DFT results

hafnium(III) nitride in Fm-3m, P trapped at a vacancy of N by DFT (r2SCAN) (remark: not checked against measurements; the small cell strains the interstitial, raising its energy) -> log₁₀ cv for 50% P trapping at 100 °C (cv in vacancies per host atom) -78.0, log₁₀ cv for 50% P trapping at 400 °C (cv in vacancies per host atom) -43.0, log₁₀ cv for 50% P trapping at 800 °C (cv in vacancies per host atom) -26.7
TiAlN2 in I41/amd, P trapped at a vacancy of Al by PBEsol on rescaled r2SCAN geometries (remark: not checked against measurements; the small cell strains the interstitial, raising its energy; the lone vacancy reconstructs, with one Ti atom moved from its own site to a site of Al) -> log₁₀ cv for 50% P trapping at 100 °C (cv in vacancies per host atom) -63.7, log₁₀ cv for 50% P trapping at 400 °C (cv in vacancies per host atom) -35.5, log₁₀ cv for 50% P trapping at 800 °C (cv in vacancies per host atom) -22.4
Pd in Fm-3m, P trapped at a vacancy by RPBE on rescaled r2SCAN geometries (remark: not checked against measurements; run without spin, though r2SCAN would give the crystal moments) -> log₁₀ cv for 50% P trapping at 100 °C (cv in vacancies per host atom) -11.6, log₁₀ cv for 50% P trapping at 400 °C (cv in vacancies per host atom) -7.3, log₁₀ cv for 50% P trapping at 800 °C (cv in vacancies per host atom) -5.3
TiC in Fm-3m, P trapped at a vacancy of Ti by PBEsol on rescaled r2SCAN geometries (remark: not checked against measurements; the lowest interstitial has a host atom off its site, which may take a high barrier to reach; in the undisturbed crystal it would dissolve less, bind to vacancies more strongly and perhaps move faster; the lone vacancy reconstructs, with host C displaced off the lattice sites) -> log₁₀ cv for 50% P trapping at 100 °C (cv in vacancies per host atom) -66.0, log₁₀ cv for 50% P trapping at 400 °C (cv in vacancies per host atom) -36.3, log₁₀ cv for 50% P trapping at 800 °C (cv in vacancies per host atom) -22.5
gold dialuminide in Fm-3m, P trapped at a vacancy of Al by r2SCAN+rVV10 on rescaled r2SCAN geometries (remark: not checked against measurements; the lowest interstitial has a host atom off its site, which may take a high barrier to reach; in the undisturbed crystal it would dissolve less, bind to vacancies more strongly and perhaps move faster) -> log₁₀ cv for 50% P trapping at 100 °C (cv in vacancies per host atom) -31.6, log₁₀ cv for 50% P trapping at 400 °C (cv in vacancies per host atom) -17.3, log₁₀ cv for 50% P trapping at 800 °C (cv in vacancies per host atom) -10.7